Computed values

With PBE0-1/3, we obtain for tetragonal cesium lead bromide (I4/mcm, #140) a computed lowest direct bandgap of 3.584 eV.

Calculations on tetragonal AuBSe₂ (I-42d, #122) with PET-OMat-S (machine-learned potential) yield a formation energy per atom of 0.07 eV/atom.

With MACE-MPA-0 (machine-learned potential), we obtain for tetragonal NbMnPd₆ (P4/mmm, #123) a formation energy per atom of -0.38 eV/atom.

With PBEsol+D3(BJ), we obtain for trigonal In₃AlP₂As₂ (P3m1, #156) a volume per atom of 25.1 Å³/atom.

With r2SCAN meta-GGA, we obtain for cubic LiMgPdPb (F-43m, #216) an average DOS within approximately ±0.2 eV of the Fermi level of 0.266 states/eV per atom, a ⟨v_F⟩ of 9.915 10⁵ m/s, a Voigt–Reuss–Hill shear modulus of 28.85 GPa, an aggregate Young's modulus Y (VRH) of 75.98 GPa, a C11 of 85.04 GPa and a C12 of 61.06 GPa.

With r2SCAN meta-GGA, we obtain for rhombohedral Ge₇S₂Se₂Te₃ (R-3m, #166) a mass density of 5.685 g/cm3, an average nearest-neighbor distance ⟨d_NN⟩ of 2.823 Å, an a-axis length of 4.043 Å, a c-axis length of 68.91 Å and an average of the 6 shortest interatomic distances from the Ge site of 2.856 Å.

With PBEsol+SOC, we obtain for tetragonal Sr₂Ni₄Si₃ (I-4m2, #119) (remark: doubtful) an average DOS within approximately ±0.2 eV of the Fermi level of 0.810 states/eV per atom.

Calculations on tetragonal Ag₂AuSn (P4/mmm, #123) with MACE-MPA-0 (machine-learned potential) (remark: without LO-TO splitting) yield a highest-frequency Γ mode without LO–TO splitting of 120 cm⁻¹.